Relaxed structures from a DFT study of perovskite SrZrO3 with 1 Y for Zr and 1 Ta for Zr in 8 formula units; lowest arrangement found, stress-free

They can include metastable forms, forms that only their symmetry keeps from distorting, and reference structures, such as a clean host or a free molecule. Many lattices were held, and may come from another functional. Learned potentials proposed many of the starting structures, and made any amorphous part.

A crystal, started in the perovskite structure (Sr8TaYZr6O24), relaxed in PBEsol with the lattice free:
{"group": "P-1", "cell": {"a": 8.174, "b": 8.194, "c": 8.205, "alpha": 90.62, "beta": 90.02, "gamma": 90.02}, "sites": [["O", "2i", 0.0359, 0.2507, 0.4634], ["O", "2i", 0.0393, 0.036, 0.7494], ["O", "2i", 0.0412, 0.5353, 0.2529], ["O", "2i", 0.049, 0.7511, 0.9653], ["O", "2i", 0.2407, 0.4376, 0.9723], ["O", "2i", 0.2488, 0.0357, 0.0481], ["O", "2i", 0.2508, 0.9572, 0.4712], ["O", "2i", 0.2578, 0.5214, 0.5474], ["O", "2i", 0.4475, 0.7588, 0.9607], ["O", "2i", 0.4561, 0.5388, 0.2683], ["O", "2i", 0.4615, 0.0392, 0.7474], ["O", "2i", 0.4678, 0.2577, 0.4627], ["Sr", "2i", 0.2483, 0.2604, 0.7332], ["Sr", "2i", 0.249, 0.2719, 0.2369], ["Sr", "2i", 0.2496, 0.7711, 0.7372], ["Sr", "2i", 0.2498, 0.7665, 0.2262], ["Ta", "1h", 0.5, 0.5, 0.5], ["Y", "1e", 0.5, 0.5, 0], ["Zr", "1a", 0, 0, 0], ["Zr", "1b", 0, 0, 0.5], ["Zr", "1c", 0, 0.5, 0], ["Zr", "1d", 0.5, 0, 0], ["Zr", "1f", 0.5, 0, 0.5], ["Zr", "1g", 0, 0.5, 0.5]]}

A crystal, started in the perovskite structure (Sr8TaYZr6O24), relaxed in r2SCAN+rVV10 with the lattice free:
{"group": "P-1", "cell": {"a": 8.197, "b": 8.212, "c": 8.225, "alpha": 90.48, "beta": 90.01, "gamma": 90.02}, "sites": [["O", "2i", 0.0341, 0.2508, 0.4636], ["O", "2i", 0.0378, 0.0358, 0.7493], ["O", "2i", 0.04, 0.5349, 0.253], ["O", "2i", 0.048, 0.7511, 0.9657], ["O", "2i", 0.2406, 0.4395, 0.9725], ["O", "2i", 0.2488, 0.036, 0.0459], ["O", "2i", 0.2509, 0.9596, 0.4715], ["O", "2i", 0.2582, 0.5207, 0.5456], ["O", "2i", 0.4487, 0.759, 0.961], ["O", "2i", 0.4578, 0.5386, 0.2689], ["O", "2i", 0.4631, 0.0389, 0.7472], ["O", "2i", 0.4693, 0.2581, 0.4629], ["Sr", "2i", 0.2485, 0.2597, 0.7347], ["Sr", "2i", 0.2493, 0.2704, 0.2376], ["Sr", "2i", 0.2495, 0.7692, 0.7377], ["Sr", "2i", 0.2499, 0.7657, 0.2277], ["Ta", "1h", 0.5, 0.5, 0.5], ["Y", "1e", 0.5, 0.5, 0], ["Zr", "1a", 0, 0, 0], ["Zr", "1b", 0, 0, 0.5], ["Zr", "1c", 0, 0.5, 0], ["Zr", "1d", 0.5, 0, 0], ["Zr", "1f", 0.5, 0, 0.5], ["Zr", "1g", 0, 0.5, 0.5]]}

A crystal, started in the perovskite structure (Sr8TaYZr6O24), relaxed in LDA with the lattice free:
{"group": "P-1", "cell": {"a": 8.101, "b": 8.126, "c": 8.138, "alpha": 90.68, "beta": 90.01, "gamma": 90.02}, "sites": [["O", "2i", 0.0379, 0.2507, 0.462], ["O", "2i", 0.041, 0.0373, 0.7495], ["O", "2i", 0.0426, 0.5368, 0.2528], ["O", "2i", 0.0501, 0.751, 0.9638], ["O", "2i", 0.2409, 0.4355, 0.9716], ["O", "2i", 0.2489, 0.0357, 0.0505], ["O", "2i", 0.2508, 0.9547, 0.4704], ["O", "2i", 0.2577, 0.5224, 0.5491], ["O", "2i", 0.4463, 0.7586, 0.9591], ["O", "2i", 0.4546, 0.5401, 0.268], ["O", "2i", 0.4599, 0.0403, 0.7476], ["O", "2i", 0.4661, 0.2575, 0.4617], ["Sr", "2i", 0.2484, 0.2613, 0.7315], ["Sr", "2i", 0.2494, 0.2732, 0.2362], ["Sr", "2i", 0.2494, 0.7725, 0.736], ["Sr", "2i", 0.2498, 0.767, 0.2247], ["Ta", "1h", 0.5, 0.5, 0.5], ["Y", "1e", 0.5, 0.5, 0], ["Zr", "1a", 0, 0, 0], ["Zr", "1b", 0, 0, 0.5], ["Zr", "1c", 0, 0.5, 0], ["Zr", "1d", 0.5, 0, 0], ["Zr", "1f", 0.5, 0, 0.5], ["Zr", "1g", 0, 0.5, 0.5]]}
